formula; symmetry; case; method; unrelaxed formation energy E_f [eV]; total moment difference (final − initial) [μ_B]
strontium scandium fluoride Sr2ScF7; P21/c; neutral vacant Sc site, Sc-rich; r2SCAN meta-GGA; 20.51; 1
magnesium rhodium boride Mg8Rh4B; Fd-3m; neutral vacant B site, B-rich; r2SCAN meta-GGA; 1.40; 0.0